Calculated properties

gaseous i-C3F7I, name: heptafluoro-2-iodopropane / G0W0@ωB97X-D3(BJ)//ωB97X-D3(BJ) / binding energy of occupied level 7 (counted from the highest, with levels of like energy grouped) 17.3 eV / binding energy of occupied level 8 (counted from the highest, with levels of like energy grouped) 17.7 eV / binding energy of occupied level 9 (counted from the highest, with levels of like energy grouped) 18.1 eV / binding energy of occupied level 10 (counted from the highest, with levels of like energy grouped) 20.0 eV
antipolar orthorhombic Pbca HfO2 with cation fractions of 6.25% aluminum and 6.25% tantalum, coherent with the (001) plane of the polar phase at +2% biaxial strain, in its own most stable orientation, one SQS supercell (Hf28Al2Ta2O64) / HSE06 on r²SCAN+rVV10 geometries (remark: not checked against measurements) / computed band gap (counting any defect levels) 5.2 eV
vacuum-separated HfO2 (001) slab containing 6 cation planes and constructed from the antipolar orthorhombic structure (space group Pbca), indexing cell: 10.0 × 5.2 × 5.0 Å, adsorbates: none / LDA on r²SCAN+rVV10 geometries (remark: not checked against measurements; it may have no barrier to the lower form; only metastable) / surface energy (mean of both faces) 2.0 J/m² / energy relative to the bulk monoclinic (P21/c) phase 573.9 meV per cation / magnitude of the difference between its faces' vacuum levels 0.00 eV
a-TiSi2O6, one HCl molecule, guest stationary in the most stable position of one cell, its centre 2.46 Å from the nearest atom of the empty glass, nearest guest–host pair H–O at 1.63 Å / r²SCAN+rVV10 (remark: a learned potential made the glass; for the intact gas, which may also react with the glass) / harmonic wavenumber of the guest with the glass held still (highest mode) 2270 cm-1 / harmonic wavenumber of the guest with the glass held still (2nd highest mode) 730 cm-1 / harmonic wavenumber of the guest with the glass held still (3rd highest mode) 620 cm-1 / harmonic wavenumber of the guest with the glass held still (4th highest mode) 210 cm-1 / harmonic wavenumber of the guest with the glass held still (5th highest mode) 160 cm-1 / harmonic wavenumber of the guest with the glass held still (6th highest mode) 90 cm-1
cubic diamond (C), substitutional Li atom, total magnetic moment 2 μB for q = +1 and 3 μB for q = 0 / HISS (remark: the spin is unsure; this method missed its lab check) / transition level above valence band (+1/0) 1.33 eV / transition level below conduction band (+1/0) 4.69 eV
α-Al2O3 (space group R-3c), substitutional Os on the Al site, ground-state configuration in each charge state / HSE (remark: the supercell may bias an open shell's anisotropy; not checked against measurements) / slope of the formation energy with tensile biaxial strain in the (001) plane (charge +1, Fermi level at the valence band top) -98 meV/% / slope of the formation energy with tensile strain under uniaxial stress along [100] (charge +1, Fermi level at the valence band top, minimum over orientations) -43 meV/% / slope of the formation energy with tensile strain under uniaxial stress along [100] (charge +1, Fermi level at the valence band top, maximum over orientations) -18 meV/%
amorphous In-Zn oxide (In:Zn = 2:1), O atom (bonded to 3 In and 1 Zn; to 2 In and 1 Zn without the defect; 3.54 Å from the defect) at interstitial H (charge +1; as a hydroxyl; nearest metals Zn at 2.3 Å, Zn at 2.4 Å, In at 2.7 Å, Zn at 2.9 Å and In at 2.9 Å) / r²SCAN (remark: such values missed their lab check; a learned potential made the glass) / quadrupole coupling C_Q of ¹⁷O -1.21 MHz / field-gradient asymmetry η 0.84
pristine Ta(110), C atom (in C5O5W; bonded to O and W, and to 3 Ta of the surface; one of 3 alike) of reacted W(CO)6 (split into C5O5W (on Ta) and CO (on Ta)), θ = 0.81 nm⁻² / r²SCAN+rVV10 (remark: other products may be lower) / bond length C-O 1.39 Å / bond length C-W 2.14 Å / shortest bond length C-Ta (to the surface) 2.12 Å / longest bond length C-Ta (to the surface) 2.32 Å / height above the adsorbate-free surface's top heavy atom 1.4 Å
clean anatase-TiO2(101) slab, Cl atom (bonded to Zr) of intact adsorbed ZrCl4, θ = 0.86 nm⁻² / r²SCAN ΔSCF on r²SCAN+rVV10 geometries (remark: not checked against measurements) / core-level Cl 2p3/2 binding-energy shift (relative to Cl bonded to Zr in gaseous ZrCl4) -2.58 eV / initial-state part of the Cl 2p3/2 shift (relative to Cl bonded to Zr in gaseous ZrCl4) -1.27 eV / final-state (screening) part of the Cl 2p3/2 shift (relative to Cl bonded to Zr in gaseous ZrCl4) -1.31 eV
V_O + Cl near the interface of amorphous Al2O3 on single-layer MoS2, 1.5 Å from interface 1 on the amorphous Al2O3 side / HISS (remark: one site in one model; includes a wider rearrangement of the stack; a lower structure may be missing; not checked against measurements) / passivation reaction energy (negative if exothermic) exchanging atoms with Cl2 molecules (Fermi level at mid-gap of monolayer MoS2) -1.47 eV / passivation reaction energy (negative if exothermic) from HCl, releasing 1/2 H2 (Fermi level at mid-gap of monolayer MoS2) -0.45 eV
a-HfAl2O5, reaction Hf-O + H2 → Hf-H + H-O of one molecule with one Hf-O bond, one representative bond of length 2.11 Å between the attacked Hf (bound to 7 O) and the departing O (bound to 2 Al and 1 Hf, at 100° and 101° to the bond) / r²SCAN+rVV10 (remark: this method missed its lab check on reaction energies; a learned potential made the glass; other bonds change too; the search is unsure in glasses with a metal; the attacked bond doesn't fully break) / free energy of reaction (each gas at 1 bar, 25 °C) 2.81 eV / free energy of reaction (each gas at 1 bar, 400 °C) 3.31 eV / free energy of reaction (each gas at 1 bar, 900 °C) 4.00 eV
m-ZrO2, complex formed by substitutional N on the O site and substitutional Mg on the Zr site, charge +2, at a 3-fold site of O, C1 symmetry, local vibrational mode: the 2nd highest of 2, an asymmetric O-N-O stretch / RPBE at r²SCAN's lattice (remark: its lab check passed, but had no case like this) / harmonic wavenumber 863 cm-1
isolated Zn adatom on a 1T-PtS2 monolayer / HSE06+D3(BJ)//r²SCAN+rVV10 (remark: the same calculation in r2SCAN+rVV10 missed its lab check on metal adatoms) / adsorption energy from the free atom (negative if bound) -0.281 eV
(2×1) Si(100) with one fluorine atom chemisorbed on each atom of the surface dimers, etch step (*Si)2(*SiF)SiF + F2(g) → (*Si)2SiF2 + *SiF2 (F2 breaking the Si-Si dimer bond; doped with As; As in place of a subsurface Si, two bonds from the site), periodic slab with a lateral area of 1.18 nm² / r²SCAN+rVV10 (remark: a state is metallic, and so sensitive to the k-mesh; for very heavy doping, and the dopant's effect is uncertain by about 0.1 eV) / length of the new Si-F bond in the product (shorter of two) 1.58 Å / length of the new Si-F bond in the product (longer of two) 1.58 Å
an O vacancy with added H near the interface of orthorhombic Hf0.5Zr0.5O2(100) on amorphous SiO2, 5.9 Å into the orthorhombic Hf0.5Zr0.5O2 from interface 1 / HISS (remark: one site in one model; the passivant doesn't stay bonded at the defect; its depth differs with its charge; not checked against measurements) / binding energy (positive if bound) relative to a free H atom (charge +2 before and after) 1.23 eV
zeta-Nb2O5, substitutional Pt on the Nb site / r²SCAN with HSE06 band edges / zero phonon line (electron capture at charge 0) 2.45 eV / relaxation energy (electron capture at charge 0) 0.89 eV / mean phonon energy (electron capture at charge 0) 63 meV / lower bound on the Huang Rhys factor (electron capture at charge 0) 14.2 / classical barrier to nonradiative capture (electron capture at charge 0) 0.69 eV / emission width at 300 K (electron capture at charge 0) 0.61 eV
Ta2AlC (space group P63/mmc), vacancy-assisted Sc migration, initial configuration Sc on Al site plus V(Al), ground-state pair has Sc shifted to the Ta site / optB86b-vdW on r²SCAN geometries (remark: the same calculation in r2SCAN missed its lab check; diffusion in real samples may be far faster) / activation energy of diffusion with equilibrium vacancies (against bulk Al) 3.93 eV
the reaction Hf(NH2)(Cp)* → HfCp(NH)* + H* on Hf/N-terminated HfN(100) / harmonic transition-state theory on RPBE//rev-vdW-DF2 (remark: the barrier may be too low, as DFT didn't follow the whole path) / log10 of the forward rate constant in s⁻¹ (200 °C) 6.3 / log10 of the forward rate constant in s⁻¹ (300 °C) 7.4 / log10 of the forward rate constant in s⁻¹ (400 °C) 8.3 / log10 of the backward rate constant in s⁻¹ (300 °C, per site at unit coverages) 2.7
the aqueous cleavage of the Si-N bond of Si(SiH3)3-NHSiH3 (a cluster model of silicon-rich nitride) by water, 3 further explicit waters, in pure water, associative path / ωB97M-V/SMD//B3LYP-D4 (remark: this method missed its lab check) / electronic energy of the reactant complex relative to the separated reactants -26.9 kJ/mol / electronic energy of the first transition state relative to the separated reactants (Si-O forms and 2 H transfers) 53.1 kJ/mol / electronic energy of the intermediate relative to the separated reactants (adduct) 46.4 kJ/mol / electronic energy of the second transition state relative to the separated reactants (Si-N breaks and H transfer) 48.1 kJ/mol / electronic energy of the product complex relative to the separated reactants -52.5 kJ/mol
TiSi2 (space group Fddd), vanadium interstitial / r²SCAN (remark: not checked against measurements) / solution energy (against bulk V) 2.44 eV
3C-SiC (space group F-43m), complex formed by a Si vacancy defect and substitutional P on the Si site, ground-state configuration in each charge state / HSE (remark: the spin is unsure; not checked against measurements) / relaxation volume (charge 0) -0.2 Å³ / slope of the formation energy with tensile biaxial strain in the (001) plane (charge 0, minimum over orientations) -14 meV/% / slope of the formation energy with tensile biaxial strain in the (001) plane (charge 0, maximum over orientations) 14 meV/% / slope of the formation energy with tensile strain under uniaxial stress along [110] (charge 0, minimum over orientations) -17 meV/% / slope of the formation energy with tensile strain under uniaxial stress along [110] (charge 0, maximum over orientations) 9 meV/%
Ir(111)/Pca2_1-Hf0.5Zr0.5O2(111)/Ir(111) junction in short circuit, 6 cation planes thick, ordered alloy, fcc Ir strained to fit the film, abrupt single-domain model, polarization counted from cubic fluorite, with 1/2 F added for each outermost cation at its top interface / TASK on r²SCAN+rVV10 geometries (remark: not checked against measurements) / difference between the polarities in the two interfaces' mean electron barrier (polarized up minus down) 0.03 eV
N on O's site with added H near the interface of amorphous Al2O3 on β-Ga2O3(-201), 3.3 Å inside β-phase Ga2O3 from interface #1 / HSE (remark: one site in one model; an unsure charge correction; the passivant doesn't stay bonded at the defect; its depth differs with its charge; not checked against measurements) / binding energy (positive if bound) relative to a free H atom (charge +4 before and after) 4.10 eV
In(OH)2(H2O)-OSi(OH)3 + HF2⁻ reaction in water (In–O bond breaking, In silicate cluster model), 3 additional explicit water molecules, 1 M etchant, pathway in which the metal first binds the incoming group / r²SCAN-D4/SMD//B3LYP-D4 (remark: this method missed its lab check; includes the metal's uptake of water; the metal may hold too few waters; forms with a further bridge, which can be much lower, were left out) / Gibbs energy of the third intermediate relative to the separated reactants (with the bond whole and a new group other than water on the metal, 25 °C) -69.2 kJ/mol / Gibbs energy of the fourth transition state relative to the separated reactants (In-O breaks, 25 °C) -48.7 kJ/mol / Gibbs energy of the product complex relative to the separated reactants (25 °C) -72.5 kJ/mol